We ran transition-state theory on r2SCAN+rVV10 on the etch step (*Si)2(*SiH)Si(CH3) + HCl(g) → (*Si)2SiCl(CH3) + *SiH2 (HCl breaking the Si-Si dimer bond) on hydrogen-passivated Si(100)-2×1 surface with one hydrogen atom on each dimer atom (1.18 nm² cell) (remark: this method missed its lab check on barriers) and found that its log10 of the rate of crossing the barrier in s⁻¹ (from the gas at 1 Torr, per free site, 25 °C) is -14.7, its log10 of the rate of crossing the barrier in s⁻¹ (from the gas at 1 Torr, per free site, 250 °C) is -7.2, its log10 of the rate of crossing the barrier in s⁻¹ (from the gas at 1 Torr, per free site, 600 °C) is -3.0 and its log10 of the rate constant of crossing the barrier in s⁻¹ (from the adsorbed state, 25 °C) is -7.8.
We ran transition-state theory on rev-vdW-DF2//r2SCAN+rVV10 on the etch step (*NH)2(*O)SiF + H2O(g) → (*NH)(*O)SiF(OH) + *NH2 (H2O breaking the Si-N back bond; NH in place of two of the site's O neighbours) on hydroxylated α-cristobalite SiO2(101) with 4.9 single silanols per nm² (1.63 nm² cell) (remark: r2SCAN+rVV10 missed its lab check on barriers) and found that its log10 of the rate of crossing the barrier in s⁻¹ (from the gas at 1 Torr, per free site, 25 °C) is -10.4, its log10 of the rate of crossing the barrier in s⁻¹ (from the gas at 1 Torr, per free site, 250 °C) is -5.2, its log10 of the rate of crossing the barrier in s⁻¹ (from the gas at 1 Torr, per free site, 600 °C) is -2.4, its log10 of the rate constant of crossing the barrier in s⁻¹ (from the adsorbed state, 25 °C) is -9.0, its log10 of the rate constant of crossing the barrier in s⁻¹ (from the adsorbed state, 250 °C) is 0.1 and its log10 of the rate constant of crossing the barrier in s⁻¹ (from the adsorbed state, 600 °C) is 4.8.
When the reaction SiH4(g) + Cl* → SiH3* + HCl(g) (exchange with a surface group; the two bonds swap partners) at a surface Ge atom next to Ge on Cl-covered Si(001)-2×1 (2.36 nm² cell) is calculated with transition-state theory on ωB97M-V//r2SCAN+rVV10 (remark: not checked against measurements; other bonds change too), the log10 of the rate of crossing the barrier in s⁻¹ (from the gas at 1 Torr, per free site, 400 °C) is -8.8, the log10 of the rate of crossing the barrier in s⁻¹ (from the gas at 1 Torr, per free site, 600 °C) is -6.0, the log10 of the rate of crossing the barrier in s⁻¹ (from the gas at 1 Torr, per free site, 800 °C) is -4.2 and the log10 of the rate of crossing the barrier in s⁻¹ (from the gas at 1 Torr, per free site, 1000 °C) is -3.0.